First-principles data

formula & symmetry & case & theory & RPBE band gap [eV] \\
\hline
CaRh2P2 & I4/mmm, no. 139 & compare: structure & RPBE & 0.00 \\
Fe2B3 & P6_3/mmc, no. 194 & compare: mixture & RPBE & 0.00 \\
LiPtAl2 & Fm-3m & compare: mixture & RPBE & 0.00 \\
gallium(I) tetrachloroaluminate & I4_1/a, no. 88 & compare: mixture & RPBE & 3.91 \\